Simulation summary

formula; symmetry; case; functional; remark; result
hafnon (HfSiO4); -; As_{i}, under the most favourable growth conditions for the dopant, Δμ_As = 0 eV relative to the elemental phase; r²SCAN with HSE06 band edges; "a lower state may be missing; an unsure finite-size correction; not checked against measurements"; "E_f(q = +5, E_F = E_VBM) -5.83 eV; E_f(q = +4, E_F = E_VBM) -3.86 eV; E_f(q = +3, E_F = E_VBM) -2.31 eV; E_f(q = -5, E_F = E_VBM) 37.34 eV"
ordered Ga0.875Al0.125As; F-43m; Fe_{i}, ordered phase of the alloy, optimal growth conditions for incorporation, Fe chemical potential 0 eV relative to its elemental reference; r²SCAN with HSE06 band edges; "a lower state may be missing; not checked against measurements"; "E_f(q = +2, E_F = E_VBM) 1.47 eV; E_f(q = +1, E_F = E_VBM) 1.59 eV; E_f(q = 0, E_F = E_VBM) 2.63 eV; defect formation energy at mid-gap 2.33 eV"
ordered In0.25Al0.75As; P-43m; Ir_{Al}, atomically ordered alloy, each species in equilibrium with its pure elemental phase; HSE; "a hybrid suits this metal reservoir poorly; not checked against measurements"; E_f(q = -2, E_F = E_VBM) 5.96 eV
zinc-blende CdTe; F-43m; As on Te's site, with the pure elements as reservoirs; HSE; "not converged with the cell's size; not checked against measurements"; E_f(q = 0, E_F = E_VBM) 1.86 eV
Ga3AlP4; P-43m; Na on Al's site, an ordered alloy, in the growth that favours it most, with chemical potentials relative to the elements of -0.71 eV for Na and -1.18 eV for Al; r²SCAN with HSE06 band edges; "not converged with the cell's size; not checked against measurements"; E_f(q = +1, E_F = E_VBM) 3.27 eV
YAl3N4; Cm; Au_{Y}, ordered phase of the alloy, optimal growth conditions for incorporation, chemical potentials of -0.05 eV (Au) and -2.89 eV (Y) relative to their elemental references; r²SCAN with HSE06 band edges; "the host itself is unstable; the chemical potentials are unsure; not checked against measurements"; "E_f(q = +2, E_F = E_VBM) 1.39 eV; E_f(q = +1, E_F = E_VBM) 2.36 eV; E_f(q = 0, E_F = E_VBM) 3.48 eV; E_f(q = -1, E_F = E_VBM) 5.23 eV; E_f(q = -2, E_F = E_VBM) 7.76 eV; defect formation energy at mid-gap 3.37 eV"
zincblende AlP; -; Li_{Al}, at the chemical-potential limit giving the lowest formation energy, Δμ(Li) = -1.19 eV, Δμ(Al) = -1.38 eV (elemental references); r²SCAN with HSE06 band edges + a polaron self-interaction correction; not checked against measurements; "E_f(q = -1, E_F = E_VBM) 3.40 eV; defect formation energy at mid-gap 2.26 eV"
AlSb; F-43m; Bi_{Sb}, at the chemical-potential limit giving the lowest formation energy, Δμ(Bi) = 0 eV, Δμ(Sb) = -0.48 eV (elemental references); r²SCAN+rVV10 with HSE06 band edges; not checked against measurements; "E_f(q = 0, E_F = E_VBM) 0.07 eV; defect formation energy at mid-gap 0.07 eV"
rhombohedral YOF; R-3m; P on Y's site, with the pure elements as reservoirs; HSE; "a hybrid suits this metal reservoir poorly; not checked against measurements"; E_f(q = -2, E_F = E_VBM) 17.08 eV
2H-MoTe2; -; W_{i}, under the most favourable growth conditions for the dopant, Δμ_W = 0 eV relative to the elemental phase; r²SCAN+rVV10 with HSE06 band edges; "not converged with the cell's size; a lower state may be missing; not checked against measurements"; E_f(q = -1, E_F = E_VBM) 4.20 eV
ordered In0.75Al0.25As; P-43m; Ag_{i}, ordered phase of the alloy, optimal growth conditions for incorporation, Ag chemical potential 0 eV relative to its elemental reference; r²SCAN+rVV10 with HSE06 band edges; "a lower state may be missing; not checked against measurements"; "E_f(q = +1, E_F = E_VBM) 0.65 eV; defect formation energy at mid-gap 1.17 eV"
alpha-quartz GeO2; -; Mn_{Ge}, at the chemical-potential limit giving the lowest formation energy, Δμ(Mn) = -4.29 eV, Δμ(Ge) = -3.08 eV (elemental references); r²SCAN with HSE06 band edges; not checked against measurements; "E_f(q = +2, E_F = E_VBM) -0.86 eV; E_f(q = +1, E_F = E_VBM) -0.41 eV; E_f(q = 0, E_F = E_VBM) 2.06 eV; E_f(q = -1, E_F = E_VBM) 6.04 eV; E_f(q = -2, E_F = E_VBM) 11.55 eV; defect formation energy at mid-gap 2.06 eV"
ordered Mg0.125Zn0.875Se; F-43m; Pd_{i}, ordered phase of the alloy, optimal growth conditions for incorporation, Pd chemical potential -0.17 eV relative to its elemental reference; r²SCAN with HSE06 band edges; "a lower state may be missing; not checked against measurements"; "E_f(q = +2, E_F = E_VBM) 0.70 eV; E_f(q = +1, E_F = E_VBM) 0.87 eV; E_f(q = 0, E_F = E_VBM) 1.64 eV; defect formation energy at mid-gap 1.64 eV"
ordered Ga0.25Al0.75P; P-43m; Ag_{Ga}, ordered phase of the alloy, optimal growth conditions for incorporation, chemical potentials of 0 eV (Ag) and -0.97 eV (Ga) relative to their elemental references; r²SCAN with HSE06 band edges + a polaron self-interaction correction; not checked against measurements; "E_f(q = -1, E_F = E_VBM) 2.96 eV; defect formation energy at mid-gap 1.81 eV"
rhombohedral BaTiO3; -; Mg_{Ti}, at the chemical-potential limit giving the lowest formation energy, Δμ(Mg) = -4.85 eV, Δμ(Ti) = -8.9 eV (elemental references); r²SCAN with HSE06 band edges; not checked against measurements; "E_f(q = 0, E_F = E_VBM) 2.40 eV; E_f(q = -2, E_F = E_VBM) 3.65 eV; defect formation energy at mid-gap -0.31 eV"
cubic Dy2O3; -; Rh replacing Dy, substitutional 8a site bonded to 6 O, mean bond length at the site 2.28 Å, chemical-potential limit that minimises the formation energy, μ_Rh − μ_Rh(elemental) = 0 eV, μ_Dy − μ_Dy(elemental) = -6.89 eV; r²SCAN with HSE06 band edges; "the guest's 4f shell is frozen; not checked against measurements"; "E_f(q = +3, E_F = E_VBM) -2.44 eV; E_f(q = +2, E_F = E_VBM) -1.90 eV; E_f(q = +1, E_F = E_VBM) -0.64 eV; E_f(q = 0, E_F = E_VBM) 1.33 eV; E_f(q = -1, E_F = E_VBM) 5.18 eV; E_f(q = -2, E_F = E_VBM) 9.29 eV"